Calculated properties

monoclinic HfO2 [P21/c], In on Hf's site next to Lu on Hf's site, charge -1, spin 1/2, about C1 symmetry, nucleus: Lu with 7 O at 2.15 to 2.30 Å, part of the defect, 2.23 Å from the atom with the most spin
functional: r²SCAN on HSE06 geometries
remark: this charge is never the stable one
net spin on the atom (in its Voronoi cell): 0.008 electrons